DFT results

1. CsRbSe [P4/nmm]: PBEsol, with HSE06's band energies electron momentum relaxation time 8 fs, best-axis electron mobility from a full-matrix-element calculation 57 cm² V⁻¹ s⁻¹, conduction-band density-of-states mass from the HSE06 band structure 0.29 m_e, magnitude of the thermoelectric power α for electron doping of 10¹⁸ cm⁻³ within that model 350 μV/K, electron mobility weighted by the density-of-states effective mass to the power 3/2 8 cm² V⁻¹ s⁻¹, electron mobility along the c axis of a tetragonal, trigonal or hexagonal crystal 57 cm² V⁻¹ s⁻¹